Computed values

Formula	Space group	Case	Theory	Wavenumber of the lowest-lying optical phonon at the Brillouin zone centre (negative if imaginary) [cm^-1]
SnPt₈	I4/mmm, tetragonal	-	PET-OMat-S (machine-learned potential)	74.91
YRbS₂	R3̄m, rhombohedral	under +3.6% shear between [112̄0] and [0001]	PBEsol	68.25
Ni4Co4Si3Ge	Pm	-	PET-OMat-S (machine-learned potential)	116.5
C₅H₄N₂O₂	P2₁/m, monoclinic	pressure: 1 GPa	r²SCAN+D3(BJ)	52.45